Calculations on CrMoCN [P6̄m2] with DFT-PBEsol yield a lattice parameter a of 2.767 angstrom and a unit-cell edge length c of 10.84 angstrom.